First-principles data

[HSE06] cubic manganese hexafluorotitanate (100) (Fm-3m, no. 225), outermost layer F, subsurface MnTiF4, from the bulk band edges: CBM depth below vacuum = 4.48 eV
[r²SCAN with HSE06 band edges] monoclinic CuAlTeS (Cc, no. 9), F_Te defect: (+/-) thermodynamic transition level above the valence band edge = 1.51 eV, (+/-) thermodynamic transition level below the conduction band edge = 0.97 eV